Calculated properties

r²SCAN run on TiSi₃₉C₄₀ (space group Cm, no. 8) finished: volumetric mass density = 3.24 g/cm^3, formation energy ΔEcp relative to the most competing phases = 29 meV atom⁻¹, cohesive energy (E_coh) = 6.43 eV/atom
r²SCAN run on AlRuReSi₂ (space group Cmcm, no. 63) finished: calculated smallest direct gap = 0.52 eV
HSE06 run on KMoS2 (space group P2/m) finished: calculated smallest direct gap = 1.58 eV, calculated Eg (with SOC) = 1.37 eV
HSEsol run on AlZn₂₄Cd₇PTe₃₁ (space group Cm, no. 8) finished: heat of formation = -0.56 eV/atom
r²SCAN run on Pd₆Ca₂B (space group Fm3̄m, no. 225), (331)-oriented surface finished: vacuum work function = 3.86 eV
HSE06 run on GaPO₄ (space group P2/c, no. 13), carriers: electrons finished: minimum vertical separation between the two lowest conduction bands near the CBM (HSE06, up to 5 eV) = 1.27 eV
r2SCAN+rVV10 run on K2Hg (space group P63/mmc), (21-30) surface finished: surface energy = 0.08 J/m^2
r²SCAN run on AgTe (space group F4̄3m, no. 216) finished: volumetric mass density = 6.32 g/cm^3, cohesive energy (E_coh) = 2.49 eV/atom, density of states at the Fermi energy = 0.856 per eV per atom; vs experimental value: AgTe (empressite, Pnma): density = 7.61 g/cm³
r²SCAN run on Mg4Rh6CuAs6 (space group Im-3m) finished: shear modulus = 51 GPa, Young's modulus (Y) = 134 GPa
r²SCAN run on Mg2Zr (space group P-3m1), (0001) surface finished: surface energy = 0.77 J/m^2
HSE06 run on V₂MgO₃ (space group Immm, no. 71) finished: atomic volume = 9.7 Å³ per atom
r²SCAN run on Th₂Al₈La₅SrO₂₄ (space group P4̄m2, no. 115) finished: volumetric mass density = 7.05 g/cm^3, formation energy ΔEcp relative to the most competing phases = 54 meV atom⁻¹, cohesive energy (E_coh) = 6.81 eV/atom, density of states at the Fermi energy = 0.11 per eV per atom